Within rVV10, hexagonal Mo3ReSe8 (P-6m2) is found to have a mean density of states in a window of roughly ±0.4 eV centred on E_F of 0.344 states/eV per atom, a G_Hill of 27.15 GPa, a Young's modulus E in the Hill approximation of 67.76 GPa, a stiffness matrix element C11 of 122.5 GPa, a stiffness matrix element C12 of 30.38 GPa and a stiffness matrix element C13 of 17.84 GPa. Within r²SCAN, monoclinic Pd6Sc4TiV (C2/m) (remark: doubtful) is found to have a mean density of states in a window of roughly ±0.4 eV centred on E_F of 0.729 states/eV per atom, a spin polarization near the Fermi level of 4.55 %, a maximum phonon frequency at Γ (simulation cell) of 247.7 cm⁻¹ and a highest spin moment of any atom of 2.688 Bohr magnetons. Within vdW-DF2, trigonal Al4As3B2N3 (P3m1) is found to have a mean density of states in a window of roughly ±0.4 eV centred on E_F of 0.200 states/eV per atom. tetragonal CGe13 (I-4m2) (-2% equibiaxial strain in (001)) was studied in r2SCAN+SOC, where its mean density of states in a window of roughly ±0.4 eV centred on E_F equals 0.069 states/eV per atom.